First-principles data

Calculations on Ca2ZnSb2 (P21/c) with r2SCAN+rVV10 shifted to the HSE06 gap yield a calculated E_onset − Eg of 0.74 eV, a photon energy at which the direct absorption coefficient reaches 10 μm⁻¹ of 1.93 eV, a 589 nm absorption coefficient due to k-conserving transitions of 17 per μm and a maximum theoretical PV efficiency for a 0.5-micrometer-thick absorber (direct absorption only) of 14.5 %.
Calculations on SrFeIrO6 (P312) with r2SCAN+U shifted to the HSE06 gap yield a calculated E_onset − Eg of 0.06 eV, a photon energy at which the direct absorption coefficient reaches 10 μm⁻¹ of 1.88 eV, a 589 nm absorption coefficient due to k-conserving transitions of 25 per μm and a maximum theoretical PV efficiency for a 0.5-micrometer-thick absorber (direct absorption only) of 25.4 %.
With r2SCAN+U shifted to the HSE06 gap, we obtain for CuCo11O16 (P2/m) a calculated E_onset − Eg of 0.16 eV, a photon energy at which the direct absorption coefficient reaches 10 μm⁻¹ of 2.43 eV, a 589 nm absorption coefficient due to k-conserving transitions of 0.00 per μm and a maximum theoretical PV efficiency for a 0.5-micrometer-thick absorber (direct absorption only) of 16.6 %.
With r2SCAN+rVV10 shifted to the HSE06 gap, we obtain for BaMnSbF (#129) a calculated E_onset − Eg of 0.01 eV, a photon energy at which the direct absorption coefficient reaches 10 μm⁻¹ of 2.43 eV, a 589 nm absorption coefficient due to k-conserving transitions of 3.7 per μm and a maximum theoretical PV efficiency for a 0.5-micrometer-thick absorber (direct absorption only) of 30.4 %.
With r2SCAN+rVV10 shifted to the HSE06 gap, we obtain for Tl3ScPu2Se6 (#12) a calculated E_onset − Eg of 0.07 eV, a photon energy at which the direct absorption coefficient reaches 10 μm⁻¹ of 2.85 eV, a 589 nm absorption coefficient due to k-conserving transitions of 2.6 per μm and a maximum theoretical PV efficiency for a 0.5-micrometer-thick absorber (direct absorption only) of 21.8 %.
Calculations on Ba3Te2S (#164) with r2SCAN+rVV10 shifted to the HSE06 gap yield a calculated E_onset − Eg of 0.38 eV, a photon energy at which the direct absorption coefficient reaches 10 μm⁻¹ of 2.96 eV, a 589 nm absorption coefficient due to k-conserving transitions of 0.00 per μm and a maximum theoretical PV efficiency for a 0.5-micrometer-thick absorber (direct absorption only) of 7.6 %.
With r2SCAN+rVV10 shifted to the HSE06 gap, we obtain for Rb4Ce3NpS8 (#166) a calculated E_onset − Eg of 0.14 eV, a photon energy at which the direct absorption coefficient reaches 10 μm⁻¹ of 2.84 eV, a 589 nm absorption coefficient due to k-conserving transitions of 0.75 per μm and a maximum theoretical PV efficiency for a 0.5-micrometer-thick absorber (direct absorption only) of 18.3 %.
Calculations on ordered CdGe0.5Si0.5P2 (#82) with r2SCAN shifted to the HSE06 gap yield a calculated E_onset − Eg of 0.28 eV, a photon energy at which the direct absorption coefficient reaches 10 μm⁻¹ of 2.73 eV, a 589 nm absorption coefficient due to k-conserving transitions of 0.040 per μm and a maximum theoretical PV efficiency for a 0.5-micrometer-thick absorber (direct absorption only) of 14.7 %.
Calculations on ScInTe3 (Cmc21) with r2SCAN+rVV10 shifted to the HSE06 gap yield a calculated E_onset − Eg of 0.53 eV, a photon energy at which the direct absorption coefficient reaches 10 μm⁻¹ of 2.12 eV, a 589 nm absorption coefficient due to k-conserving transitions of 9.8 per μm and a maximum theoretical PV efficiency for a 0.5-micrometer-thick absorber (direct absorption only) of 19.6 %.
Calculations on SrInSe2 (#1) with r2SCAN+rVV10 shifted to the HSE06 gap yield a calculated E_onset − Eg of 0.05 eV, a photon energy at which the direct absorption coefficient reaches 10 μm⁻¹ of 2.88 eV, a 589 nm absorption coefficient due to k-conserving transitions of 3.1 per μm and a maximum theoretical PV efficiency for a 0.5-micrometer-thick absorber (direct absorption only) of 25.4 %.
With r2SCAN+U shifted to the HSE06 gap, we obtain for tetragonal perovskite CaMnO3 a calculated E_onset − Eg of 0.38 eV, a photon energy at which the direct absorption coefficient reaches 10 μm⁻¹ of 2.64 eV, a 589 nm absorption coefficient due to k-conserving transitions of 0.00 per μm and a maximum theoretical PV efficiency for a 0.5-micrometer-thick absorber (direct absorption only) of 11.3 %.
With r2SCAN+rVV10 shifted to the HSE06 gap, we obtain for Rb4ScPu3Se8 (#166) a calculated E_onset − Eg of 0.00 eV, a photon energy at which the direct absorption coefficient reaches 10 μm⁻¹ of 2.89 eV, a 589 nm absorption coefficient due to k-conserving transitions of 0.00 per μm and a maximum theoretical PV efficiency for a 0.5-micrometer-thick absorber (direct absorption only) of 19.4 %.
With r2SCAN+U shifted to the HSE06 gap, we obtain for K2Mo(BO3)2 (#2) a calculated E_onset − Eg of 0.19 eV, a photon energy at which the direct absorption coefficient reaches 10 μm⁻¹ of 3.60 eV, a 589 nm absorption coefficient due to k-conserving transitions of 3.2 per μm and a maximum theoretical PV efficiency for a 0.5-micrometer-thick absorber (direct absorption only) of 13.2 %.
With r2SCAN+rVV10 shifted to the HSE06 gap, we obtain for AlSe (#12) a calculated E_onset − Eg of 0.43 eV, a photon energy at which the direct absorption coefficient reaches 10 μm⁻¹ of 3.19 eV, a 589 nm absorption coefficient due to k-conserving transitions of 0.00 per μm and a maximum theoretical PV efficiency for a 0.5-micrometer-thick absorber (direct absorption only) of 8.1 %.
Calculations on Ag6Se2S (#15) with r2SCAN shifted to the HSE06 gap yield a calculated E_onset − Eg of 0.10 eV, a photon energy at which the direct absorption coefficient reaches 10 μm⁻¹ of 2.44 eV, a 589 nm absorption coefficient due to k-conserving transitions of 2.6 per μm and a maximum theoretical PV efficiency for a 0.5-micrometer-thick absorber (direct absorption only) of 27.2 %.
Calculations on PbPd2Pa2S6 (#2) with r2SCAN shifted to the HSE06 gap yield a calculated E_onset − Eg of 0.11 eV, a photon energy at which the direct absorption coefficient reaches 10 μm⁻¹ of 1.76 eV, a 589 nm absorption coefficient due to k-conserving transitions of 37 per μm and a maximum theoretical PV efficiency for a 0.5-micrometer-thick absorber (direct absorption only) of 27.0 %.